Simulation summary

At the r²SCAN level, BBe8Cl3F16 (P6/m, hexagonal) shows a formation energy per atom of -3.1 eV/atom. According to r2SCAN+rVV10, Sc2Se3 (scandium(III) selenide) (R-3m, rhombohedral) has a theoretical density of 4.50 g/cc, an energy above the convex hull of competing phases of 68 meV/atom and a cohesive energy E_c of 5.21 eV/atom. Measurements on Sc2Se3 (Fddd) find a cohesive energy of 4.91 eV per atom (heats of formation). Measurements on Sc2Se3 (Sc2S3 type, orthorhombic, Fddd) find a density of 4.55 g/cm³ (298 K). At the r2SCAN+U level, CuO24ScTi11 (P-1, triclinic) shows an energy above the convex hull of competing phases of 33 meV/atom. At the r²SCAN level, Hf6Ti2N9 (Immm) shows a total magnetic moment per atom of 0.0 Bohr magnetons per atom.